First-principles data

Ga1 Ge1 Rb1 Se3 (space group Cmcm, no. 63)
functional: r2SCAN+rVV10
average volume per atom: 27 Å³ per atom

Mo3 S4 Se2 Te2 W1 (space group P3m1, no. 156)
functional: r2SCAN+rVV10
Te 5p orbital occupancy per atom: 4.0
barycentre of the filled part of the Te 5p band referenced to the Fermi energy: -3.61 eV
Se 4p orbital occupancy per atom: 4.2
barycentre of the filled part of the Se 4p band referenced to the Fermi energy: -4.04 eV
S 3p orbital occupancy per atom: 4.3
barycentre of the filled part of the S 3p band referenced to the Fermi energy: -4.64 eV

C₂₄H₃₂CuN₈O₄S₂ (space group P1̄, no. 2)
functional: r2SCAN+rVV10
heat of formation: -0.2 eV per atom

Co1 Sc1 Zn1 (space group Pnma, no. 62)
functional: r2SCAN
plasma frequency ω_p: 2.87 eV
Fermi velocity v_F (rms): 3.02 ×10⁵ m/s
ρ·λ: 18.8 ×10⁻¹⁶ Ω m²
min. plasma freq.: 1.89 eV
maximum plasma frequency: 3.50 eV
resistivity scaling figure of merit ρλ for the best axis: 12.5 ×10⁻¹⁶ Ω m²

ordered SnSe₀.₅S₁.₅ (space group Cm, no. 8)
functional: r2SCAN+rVV10
E_hull: 7 meV/atom
E_coh per atom: 3.64 eV per atom
ρ: 4.77 g cm⁻³
ΔE_f with SOC: -0.490 eV per atom

Br6 Hf1 Mn1 (space group P3̄1c, no. 163)
functional: r2SCAN+U+rVV10
Bader volume averaged over Mn sites: 12.1 Å^3
Bader volume averaged over Hf sites: 12.4 Å^3
Bader volume averaged over Br sites: 35.5 Å^3

Ag3 Mg1 Zn3 (space group P6₃/m, no. 176)
functional: r2SCAN
interband contribution to ε_2 at 0.5 eV: 66
interband contribution to ε_2 at 0.75 eV: 48
interband contribution to ε_2 at 1 eV: 67
interband contribution to ε_2 at 1.25 eV: 31
interband contribution to ε_2 at 1.5 eV: 17
interband contribution to ε_2 at 2 eV: 8.3

N3 Y2 Zn3 Zr4 (space group C2/c, no. 15)
functional: r2SCAN
average volume per atom: 17 Å³ per atom